We ran r2SCAN on HSE06 geometries on a Ca–Li defect pair ($\mathrm{Ca_{Al}}$–$\mathrm{Li_{Al}}$) in 2H-AlN (charge 0, spin 1/2, about C1 symmetry, nucleus: Al with 4 N at 1.84 to 1.99 Å, 1.99 Å from the atom with the most spin) and found that its aluminum-27 nuclear quadrupole coupling eQV_zz/h is 9.27 MHz and its atomic spin population (Voronoi partitioning) is 0.005 electrons.
We ran DD-PBE0 on HSE06 geometries on a La–Zr defect pair ($\mathrm{La_{Al}}$–$\mathrm{Zr_{Al}}$) in α-Al$_2$O$_3$ (charge 0, spin 1/2, about C3 symmetry, nucleus: Al with 6 O at 1.83 to 2.00 Å, 2.89 Å from the atom with the most spin, mean of 3 alike) and found that its aluminum-27 nuclear quadrupole coupling eQV_zz/h is 4.07 MHz and its atomic spin population (Voronoi partitioning) is 0.002 electrons.